Within a collision-limit estimate on CCSD(T)//PBE0-D3(BJ), the gas-phase reaction GaMe2(NMe2) → GaMe(NMe2) + Me (remark: not checked against measurements) is found to have a log10 of the upper limit to the high-pressure-limit rate constant (s⁻¹) at 200 °C of -17.3, a log10 of the upper limit to the high-pressure-limit rate constant (s⁻¹) at 300 °C of -11.0 and a log10 of the upper limit to the high-pressure-limit rate constant (s⁻¹) at 400 °C of -6.6. TiOsGe (Ima2) (r2SCAN structure, axes c < a < b) was studied in r2SCAN, where its Sharvin conductance per unit area through the (111) plane equals 0.166 ×10¹⁵ S/m². a free pair of neutral vanadium and rubidium atoms (lowest electronic state found, relative to the separate atoms) was studied in scalar-relativistic Hartree-Fock (remark: not checked against measurements), where its interatomic potential energy U(r) at r = 1.2 Å equals 61.04 eV, its interatomic potential energy U(r) at r = 1.3 Å equals 42.59 eV, its interatomic potential energy U(r) at r = 1.4 Å equals 30.13 eV, its interatomic potential energy U(r) at r = 1.5 Å equals 21.41 eV, its interatomic potential energy U(r) at r = 1.6 Å equals 15.35 eV and its interatomic potential energy U(r) at r = 1.8 Å equals 8.266 eV. Within ωB97M-V//ωB97X-D3(BJ), the gas-phase dissociative electron attachment e⁻ + BMe2(PH3) → BMe(PH3) + CH3⁻ (remark: not checked against measurements; a ground state's spin is unsure) is found to have a thermochemical threshold at 0 K of 3.93 eV. Tetrakis(dimethylamido)hafnium adsorbed on a full inhibitor layer of acetylacetone (enol) (bound by Hacac + OH* → C5H7O2* + H2O; 3.6 per nm²), less one molecule per cell, on amorphous Al2O3 with 7.2 OH per nm² (1.11 nm² cell) was studied in transition-state theory on ωB97M-V//r²SCAN+rVV10 (remark: not checked against measurements; one patch of a glass that a learned potential made; the slab has a lower form; with estimated vibrations), where its activation energy for molecular desorption from the Arrhenius equation at 250 °C equals 0.85 eV, its common logarithm of k_des in s⁻¹ for the molecularly adsorbed species leaving intact at 150 °C equals 8.9, its common logarithm of k_des in s⁻¹ for the molecularly adsorbed species leaving intact at 250 °C equals 10.9 and its common logarithm of k_des in s⁻¹ for the molecularly adsorbed species leaving intact at 350 °C equals 12.2. the reaction Al(Me-amd)(C2H5)* → Al(C2H5)* + Me-amd* on Al-terminated RuAl(100) (Me-amd: N,N'-dimethylacetamidinate) was studied in harmonic transition-state theory on RPBE//rev-vdW-DF2, where its log10 of the forward rate coefficient in s⁻¹ at 200 °C equals 9.0, its log10 of the forward rate coefficient in s⁻¹ at 300 °C equals 9.9, its log10 of the forward rate coefficient in s⁻¹ at 400 °C equals 10.6 and its base-10 logarithm of the per-site reverse rate constant in s⁻¹ at 300 °C and unit coverages equals 9.0. Within r2SCAN, Co_i diffusion in tetragonal Ta (P42/mnm) (remark: not checked against measurements; activation energies built on it missed their lab check) is found to have a migration barrier in all three dimensions of 1.18 eV. Within HSE06 on r²SCAN geometries, an O atom (bonded to 1 In, 1 Ga and 1 Zn; to 2 In, 1 Ga and 1 Zn without the defect; 3.40 Å from the defect) at an O vacancy (charge +2; the missing O was bonded to 3 In; nearest metals In at 2.4 Å, In at 2.6 Å, In at 2.9 Å, Zn at 3.1 Å and In at 4.0 Å) in low-density amorphous InGaZnO4 (4.75 g/cm³) (remark: such values missed their lab check; a learned potential made the glass) is found to have an oxygen-17 quadrupolar coupling C_Q of -3.77 MHz. A hydrogen–vacancy defect pair (H_i–V_O) in m-HfO2 (charge -2, spin 1/2, on the O site with 4 Hf at a mean 2.20 Å, about C1 symmetry, nucleus: O with 4 Hf at 2.06 to 2.31 Å and 1 H at 2.21 Å, 4.02 Å from the atom with the most spin) was studied in r²SCAN on HSE06 geometries (remark: in a test radical the isotropic part was over 25% off the all-electron value), where its ¹⁷O A_iso equals -9.71 MHz and its ¹⁷O anisotropic HFCC A_aniso (A∥ = A_iso + 2A_aniso) equals -2.94 MHz. O trapped at a vacancy in cubic Ir (Fm-3m) was studied in r2SCAN (remark: not checked against measurements), where its log10 of the vacancy-to-host-atom ratio at which half of the oxygen is trapped at 100 °C equals -28.1, its log10 of the vacancy-to-host-atom ratio at which half of the oxygen is trapped at 400 °C equals -16.0 and its log10 of the vacancy-to-host-atom ratio at which half of the oxygen is trapped at 800 °C equals -10.4. Within transition-state theory with Eckart tunneling on ωB97M-V//ωB97X-D3(BJ), the gas-phase oxidative addition IrCp(CO) + CH3OH → IrH(CH3O)Cp(CO) (remark: this method missed its lab check on rates; needs a change of spin, so may be far slower; overstated, as the saddle lies below the reactants; may be far slower at low pressure; a path in another spin may be far faster; strong spin-orbit coupling is left out) is found to have a log10 per-collision reaction probability (singlet PES, HPL, 100 °C) of -1.5, a log10 per-collision reaction probability (singlet PES, HPL, 200 °C) of -2.5, a log10 per-collision reaction probability (singlet PES, HPL, 300 °C) of -3.1 and a log10 per-collision reaction probability (singlet PES, HPL, 400 °C) of -3.5. The reaction O-[C6H11]* + Ru(EtCp)2 → O-Ru(EtCp)* + [C6H11]EtCp (Ru(EtCp)2 = bis(ethylcyclopentadienyl)ruthenium) at a full inhibitor layer of 3-hexyne (bound by hexyne + H* → C6H11*; 2.7 per nm²) on amorphous TiO2 with 4.1 OH/nm² (1.46 nm² cell, gas at 10 Pa) was studied in transition-state theory on optB88-vdW//r²SCAN+rVV10 (remark: not checked against measurements; one patch of a glass that a learned potential made; the separated products may be too high; with estimated vibrations), where its E_a,des of the gaseous product at 250 °C (Arrhenius) equals 1.32 eV and its common logarithm of k_des in s⁻¹ for the volatile product at 250 °C equals 4.2.